Computed values

trigonal Ti$_{3}$Nb$_{3}$Al$_{2}$C$_{4}$ (P$\bar{3}$m1) | PW91 | density of states within about 0.4 eV of the Fermi level 0.336 states/eV per atom
Pb3HgTe4 (R3m) | r2SCAN0 | calculated smallest direct gap 2.046 eV